First-principles data

Compound; Space group; Theory; Remark; Total magnetic moment per atom [Bohr magnetons per atom]; observed
GdMn2; R-3m; r2SCAN; the magnetic order is undecided; 1.58; GdMn2 (C15, Fd-3m): saturation moment per atom 0.967 μB (4.2 K, extrapolated to infinite field, magnetization)